1. Ba₄Sc₂Ni₂O₉ (Fmmm): r2SCAN highest spin magnetic moment among all atomic sites 1.330 μB
2. FeCo₂NiB₂ (Cm), +2% biaxial (010) strain at constant perpendicular cell length: PBEsol computed band gap 0.0 eV